{"formula": "beta-Si3N4 (0001) surface bearing 6.0 NH2 and 6.0 NH per nm²", "case": "etch step (*N)2(*NH)SiF + PF3(g) → (*N)2SiF2 + *NH(PF2) (PF3 breaking the Si-N back bond (to *NH)), 1.50 nm² cell", "xc": "r2SCAN+rVV10", "remark": "not checked against measurements", "reaction energy referenced to the separated reactants [eV]": 2.56}
{"formula": "CF3C(O)CC(CF3)O(a) → CF2C(O)CC(CF3)O(a) + F(a) on the Al-terminated (001) face of θ-CuAl2", "xc": "optB88-vdW//rev-vdW-DF2", "remark": "not checked against measurements", "ΔEr (each adsorbed species calculated separately) [eV]": -1.75}
{"formula": "CHCHCHCC* → CCHCHCC* + H* on the Mo/N-terminated β-Mo2N(001) surface", "xc": "rev-vdW-DF2", "remark": "not checked against measurements", "ΔEr (each adsorbed species calculated separately) [eV]": 0.24}
{"formula": "reaction RuCl2* + H* → RuCl* + HCl* on Ru/Si-terminated CsCl-type RuSi(110)", "xc": "rev-vdW-DF2", "remark": "this method puts whole depositions too far uphill", "ΔEr (each adsorbed species calculated separately) [eV]": 1.30}
{"formula": "PtSi(011) surface step from NH3* + Cl* to NH2* + HCl* (terminating layer Si, crystal axes b < a < c)", "xc": "optB88-vdW//rev-vdW-DF2", "remark": "not checked against measurements", "ΔEr (each adsorbed species calculated separately) [eV]": 1.27}
{"formula": "fragmentation of surface-bound CH3NH2 into surface-bound CH3 and NH2 on the silicon-terminated (10-11) face of MoSi2 in its hexagonal form", "xc": "optB88-vdW//rev-vdW-DF2", "remark": "not checked against measurements", "ΔEr (each adsorbed species calculated separately) [eV]": -1.05}
{"formula": "the reaction Ru(Me-amd)2(CO)2* + H* → Ru(Me-amd)(CO)2* + HMe-amd* on Ru(10-11)", "case": "HMe-amd: N,N'-dimethylacetamidine, Me-amd: N,N'-dimethylacetamidinate", "xc": "r2SCAN+rVV10//rev-vdW-DF2", "remark": "this method puts whole depositions too far uphill", "ΔEr (each adsorbed species calculated separately) [eV]": -0.71}
{"formula": "a-SiO2 (4.1 Si-CH3/nm²)", "case": "etch step (*O)3Si(CH3) + HF(g) + HF(g) → (*O)3SiF + CH4(g) + HF(g) (HF replacing CH3, with a second HF as the proton's relay), at the Si that starts bonded to O at 1.62, O at 1.64, O at 1.67 and C at 1.85 Å, whose 1.85 Å bond breaks, 1.45 nm² cell", "xc": "HSE06-D3(BJ)//r2SCAN+rVV10", "remark": "not checked against measurements; may include the release of crowding strain; one patch of a glass that a learned potential made; one site of one small amorphous model", "ΔE_rxn with reactants and products at infinite separation [eV]": -1.55, "reaction energy before product desorption (relative to isolated reactants) [eV]": -1.96, "product desorption energy (total for both gas molecules) [eV]": 0.41}
{"formula": "*SiF2I2 → *SiFI2 + *F on the Co/Si-terminated CoSi(100) facet", "xc": "r2SCAN+rVV10//rev-vdW-DF2", "remark": "not checked against measurements; the slab's lower magnetic state isn't used", "ΔEr (each adsorbed species calculated separately) [eV]": -1.08}
{"formula": "a-SiC:H with 42 at.% H (modeled as Si40C44H60)", "case": "reaction Si-H + HF → Si-F + H2 of one molecule with one Si-H bond, at one 1.5 Å bond picked for a low product, with the attacked Si bonded to 1 H and 3 C, and the leaving H to 1 Si", "xc": "r2SCAN on r2SCAN+rVV10 geometries", "remark": "the same calculation in r2SCAN+rVV10 missed its lab check on reaction energies; the glass is a bond-switching model", "reaction energy (relative to the gas-phase molecule and pristine glass, by-product in the gas phase, negative if exothermic) [eV]": -1.52}
{"formula": "amorphous HfSiO4", "case": "reaction Hf-O + HCl → Hf-Cl + H-O of one molecule with one Hf-O bond, at one 2.11 Å bond picked as typical, with the attacked Hf bonded to 6 O, and the leaving O to 1 Si and 2 Hf at angles of 92° and 135° to the bond", "xc": "r2SCAN on r2SCAN+rVV10 geometries", "remark": "the same calculation in r2SCAN+rVV10 missed its lab check on reaction energies; a learned potential made the glass; other bonds change too; the search is unsure in glasses with a metal; the attacked bond doesn't fully break", "overall reaction energy from the free gas molecule and guest-free glass to the product (negative if downhill) [eV]": 1.12}
{"formula": "reaction HMe-amd* → Me-amd* + H* on Al/Co-terminated CoAl(110)", "case": "HMe-amd: N,N'-dimethylacetamidine, Me-amd: N,N'-dimethylacetamidinate", "xc": "rev-vdW-DF2", "remark": "not checked against measurements", "ΔEr (each adsorbed species calculated separately) [eV]": -0.61}